{"formula": "amorphous InGaZnO4 of low density (4.75 g/cm³)", "case": "O atom (bonded to 1 Ga and 2 Zn at 1.81 to 1.91 Å), defect-free, quenched sample 7", "xc": "HSE06 on r2SCAN geometries", "remark": "such values missed their lab check; a learned potential made the glass", "nuclear quadrupole coupling constant C_Q of ¹⁷O [MHz]": 5.76}
{"formula": "β-Si3N4(0001) slab terminated by 6.0 NH2 and 6.0 NH per square nanometer of surface", "case": "Ru atom (in C5H5Ru; bonded to 5 C, and to 2 N of the surface) of the adsorbed product of the step N-H* + RuCp2 → N-Ru(C5H5)* + CpH, surface coverage 0.67 nm⁻²", "xc": "PBEsol ΔSCF on r2SCAN+rVV10 geometries", "remark": "its lab check passed, but had no case like this; its calibration, in a metal, may not carry over; the product may have lower forms; less sure for a transition metal in a compound", "Ru 3d5/2 XPS binding energy referred to the vacuum level of the surface before adsorption and calibrated to a single measured peak [eV]": 284.18}
{"formula": "adsorbate-free Mo(110)", "case": "surface Mo atom (bonded to 10 Mo, and to N of the adsorbate; 0.1 Å above the adsorbate-free surface's top heavy atom) beside intact adsorbed BuNH2, surface coverage 0.89 nm⁻²", "xc": "r2SCAN ΔSCF on r2SCAN+rVV10 geometries", "remark": "its lab check passed, but had no case like this", "Mo 3d5/2 XPS peak position on a Fermi-referenced binding-energy scale calibrated with one measured line [eV]": 227.84, "molybdenum 3d5/2 core-electron binding energy shift (ΔCEBE) from the same level in the substrate [eV]": -0.05, "initial-state term of ΔE_B(Mo 3d5/2) relative to the substrate line [eV]": 0.10, "final-state relaxation term in BE(Mo 3d5/2) − BE(substrate Mo 3d5/2) [eV]": -0.15}
{"formula": "gas-phase bond fission of VOF yielding VO + F", "xc": "B2GP-PLYP-D3(BJ)//ωB97X-D3(BJ)", "remark": "not checked against measurements", "D_0 [eV]": 5.66}
{"formula": "4H-SiC", "case": "substitutional S impurity at the C site (SC), 4H structure, h site of the C sublattice, defect charge +2, 1 × 10^20 defects per cm³, scattering by free carriers omitted", "xc": "PBEsol (partly with r2SCAN force constants) + T-matrix and Boltzmann transport", "remark": "the same calculation in r2SCAN missed its lab check on dopants that give free carriers; the defect's scattering is probably a little low", "mean phonon-defect scattering rate τ⁻¹ at a frequency of 2 THz [ns⁻¹]": 0.085, "mean phonon-defect scattering rate τ⁻¹ at a frequency of 3 THz [ns⁻¹]": 0.50, "mean phonon-defect scattering rate τ⁻¹ at a frequency of 4 THz [ns⁻¹]": 2.0, "mean phonon-defect scattering rate τ⁻¹ at a frequency of 6 THz [ns⁻¹]": 45, "mean phonon-defect scattering rate τ⁻¹ at a frequency of 8 THz [ns⁻¹]": 120, "mean phonon-defect scattering rate τ⁻¹ at a frequency of 12 THz [ns⁻¹]": 58}
{"formula": "AlN", "sg": "P63mc", "case": "N primary knock-on atom (PKA), hexagonal wurtzite lattice, struck atom bound to 4 aluminum atoms, cell of 192 atoms at 0 K, knocked in the [0.45 -1 0.55 0.56] direction, 32° from heading straight for a bonded atom, initial line of flight missing the aluminum atom 1.6 Å ahead by 1.0 Å", "xc": "r2SCAN molecular dynamics", "remark": "not checked against measurements; from the kinematics of one head-on collision with a free atom", "lowest Xe ion impact energy that can deliver the threshold recoil for any residual damage [eV]": 62.0, "knock-on threshold E_th (incident electron energy, any stable defect) [keV]": 123}
{"formula": "TiN(111), with a full layer of O in the places of the next N, and H on one O in three", "case": "Cl atom (bonded to Ti of the surface) of adsorbed atomic Cl, coverage 1.08 per nm²", "xc": "r2SCAN on r2SCAN+rVV10 geometries", "remark": "an idealized termination; a bond of the surface opens", "atoms-in-molecules (AIM) charge on Cl in the ground state [e]": -0.60}
{"formula": "a-InGaO (In:Ga = 3:1)", "case": "In atom (bonded to 6 O; 2.76 Å from the defect) at an O vacancy holding two H (charge 0; as two H on metals; the missing O was bonded to 1 In and 2 Ga; nearest metals Ga at 1.9 Å, Ga at 2.0 Å, In at 2.3 Å, In at 3.2 Å and Ga at 3.2 Å)", "xc": "DFT (r2SCAN)", "remark": "not checked against measurements; a learned potential made the glass; with the core hole its sign may differ", "initial-state contribution to the In 1s binding energy shift from the average over In atoms in the defect-free film [eV]": 0.01, "In 1s BE shift (initial state only, same atom, defective minus pristine) [eV]": 0.04}